r2SCAN gives Ba3Mg2Cu2Sb4 in P-3m1 a formation energy per atom of -0.89 eV/atom.
MACE-MPA-0 (machine-learned potential) predicts that the scandium indium yttrium antimonide Sc2In3YSb6 in P3m1 has a formation energy per atom of -0.39 eV/atom.